Rh8Cu [I4/mmm, #139]
functional: HSE06
calculated bandgap: 0.00 eV

MnRuBr6 [C2/m, #12], -1.6% biaxial strain parallel to (010)
functional: r2SCAN+rVV10
net magnetization: 0.84 μ_B/atom